Computed values

r²SCAN run on Si substituting for Al at the coincidence interface of NiAl(110) with N-terminated wurtzite AlN(000-1), substituting for Al 3.0 Å from the interface plane, one solute atom per 0.93 nm², matched at 8:11 surface cells, rotated by 12.4°, AlN strained by 3.7% and -2.7% (remark: not checked against measurements; an idealized interface, with no sites tried inside the AlN) finished: solute binding energy relative to a substitutional site in bulk NiAl, negative if bound = -0.37 eV